DFT results

- HfMo2Ga2 (space group P4/mbm): vdW-DF3-opt1 (remark: doubtful: it includes the strain energy of another functional's geometry) formation energy -0.26 eV/atom
- PtTl2Cl5Br (space group I4mm): r2SCAN+rVV10 formation energy -1.01 eV/atom
- Hg2Sn4S3Te3 (space group Pm): r2SCAN formation energy -0.26 eV/atom
- In3Sc2 (space group P4/m): r2SCAN+D3(BJ) formation energy -0.52 eV/atom
- InAl3P2Sb2 (space group C2): PBEsol+D3(BJ) (remark: doubtful: it includes the strain energy of another functional's geometry) formation energy -0.20 eV/atom
- HgSbP (space group P3m1): PBEsol formation energy 0.08 eV/atom
- Ni4HfP2 (space group P4_2/mnm): PBEsol formation energy -0.86 eV/atom
- Ag2LaCa2Ge2 (space group R-3m): r2SCAN formation energy -0.54 eV/atom
- SnIrS4 (space group P2/m), sheet, layer count 1: r2SCAN+D3(BJ) formation energy -0.41 eV/atom
- Ga2Ni5Co (space group I4/mmm): SCAN (remark: doubtful: it includes the strain energy of another functional's geometry) formation energy -0.24 eV/atom
- PdCo2Fe2 (space group I4/mmm): r2SCAN formation energy -0.08 eV/atom
- ZnTiHfN (space group Cmcm): HSE06 formation energy -1.12 eV/atom
- Sn2PtNi3La4 (space group Cm): MACE-MPA-0 (machine-learned potential) formation energy -0.70 eV/atom
- Sn2GeSiO8 (space group Imm2): MACE-MPA-0+D3(BJ) (machine-learned potential) formation energy -2.08 eV/atom
- Ta2WSi2 (space group P4/mbm): r2SCAN-L (remark: doubtful: it includes the strain energy of another functional's geometry) formation energy -0.36 eV/atom
- CaSn2S5 (space group Pmmn), sheet, 1 layer: rVV10 formation energy -0.81 eV/atom
- PtSe4 (space group P2_1/c), sheet, layer count 1: r2SCAN+D3(BJ) formation energy -0.11 eV/atom
- TaSiTe (space group P4/nmm), sheet, layer count 1: r2SCAN+rVV10 (remark: doubtful: it includes the strain energy of another functional's geometry) formation energy -0.37 eV/atom
- IrLaGe2 (space group Cmcm): HSE06 (remark: doubtful: it includes the strain energy of another functional's geometry) formation energy -0.94 eV/atom
- Hg4MgSTe2Se2 (space group Pm): N12 (remark: doubtful: it includes the strain energy of another functional's geometry) formation energy -0.26 eV/atom
- InZnCsP2 (space group C2/m): PBEsol formation energy -0.34 eV/atom
- Yb4Ni8Sn3Pb (space group P4/mmm): r2SCAN (remark: doubtful) formation energy -0.15 eV/atom
- Mo3RuCo2Si3 (space group P3m1): SOGGA (remark: doubtful: it includes the strain energy of another functional's geometry) formation energy -0.12 eV/atom
- Ti3ZrHfN5 (space group R3m): PBEsol formation energy -1.88 eV/atom
- MgNi2In4 (space group R-3m): OFR2 (remark: doubtful: it includes the strain energy of another functional's geometry) formation energy -0.14 eV/atom
- MoTaS3Se (space group Cm), sheet, layer count 1: r2SCAN (remark: doubtful: it includes the strain energy of another functional's geometry) formation energy -1.01 eV/atom
- SnGe2SiS8 (space group P-4): MACE-MPA-0+D3(BJ) (machine-learned potential) formation energy -0.51 eV/atom
- TiSe3 (space group P2_1/m): SCAN+rVV10 (remark: doubtful: it includes the strain energy of another functional's geometry) formation energy -0.94 eV/atom
- Ag7PtPd (space group P-6): vdW-DF3-opt1 (remark: doubtful: it includes the strain energy of another functional's geometry) formation energy 0.02 eV/atom
- Zn4Pd2Pt3 (space group P-3m1): r2SCAN+rVV10+SOC (remark: doubtful: it includes the strain energy of another functional's geometry) formation energy -0.51 eV/atom
- InAl2Ga6Ag3La3 (space group F222): MACE-MPA-0 (machine-learned potential) formation energy -0.50 eV/atom
- Li2AgAsSe4 (space group I-42m): vdW-DF-C09 formation energy -0.45 eV/atom